1. titanium digermanide (space group P6_222, hexagonal), neutral Ti vacancy (V_Ti), at the Ti-rich extreme: r²SCAN E_form 3.33 eV
2. Y2Cu(SO4)2(TeO3)2 (space group P-1), neutral O vacancy, site 2i at 0.14 0.74 0.94, O-rich: r²SCAN E_form 2.63 eV